{"compound": "wurtzite AlN", "space_group": "P63mc", "system": "Be on Al's site next to C on N's site, in its lowest form at each charge", "method": "DD-r²SCAN", "remark": "the pair may not be bound; its two charges lie on unlike sites or axes; not checked against measurements", "transition level above valence band (-1/-2) [eV]": 3.50, "pressure coefficient of the transition level's height above the valence band (-1/-2) [meV/GPa]": 3, "pressure coefficient of the transition level's depth below the conduction band (-1/-2) [meV/GPa]": 41}